According to r2SCAN, LaRhTe (F-43m) has an E_g (r2SCAN, no SOC) of 0.92 eV. At the r2SCAN level, Cs3 S6 Sc1 Y2 (C2/m) shows an E_g (r2SCAN, no SOC) of 2.32 eV. According to r2SCAN, Cs2Rb3KCl6 (C2/m) has an E_g (r2SCAN, no SOC) of 5.61 eV. At the r2SCAN level, cubic cesium hexabromostannate shows an E_g (r2SCAN, no SOC) of 1.69 eV. At the r2SCAN level, AcInTe2 (R-3m) shows an E_g (r2SCAN, no SOC) of 0.83 eV. At the r2SCAN level, Cl3 I4 Nb3 Te1 (P3m1) shows an E_g (r2SCAN, no SOC) of 0.93 eV. According to r2SCAN, Hf1 Rb3 Sc3 Se8 (R-3m) has an E_g (r2SCAN, no SOC) of 1.47 eV. At the r2SCAN level, H2 I2 Th1 (R-3m) shows an E_g (r2SCAN, no SOC) of 2.71 eV.